Calculated properties

compound, space group, case, functional, result
gold monosulfide (AuS), No. 186, -, PW91, DOS near E_F (about ±0.2 eV) 0.771 states/eV per atom; average Fermi velocity 4.263 10⁵ m/s
GdIr3, No. 221, -, WC, DOS near E_F (about ±0.2 eV) 1.015 states/eV per atom; average Fermi velocity 4.255 10⁵ m/s; degree of spin polarisation around E_F 13.32 %; largest atomic spin magnetic moment 6.890 μ_B
ordered NiGe0.5Si0.5, No. 31, under biaxial strain of -2% in the (010) plane, DFT (PBE), DOS near E_F (about ±0.2 eV) 0.267 states/eV per atom
PtIrSi, No. 216, -, LAK, DOS near E_F (about ±0.2 eV) 0.289 states/eV per atom; average Fermi velocity 10.79 10⁵ m/s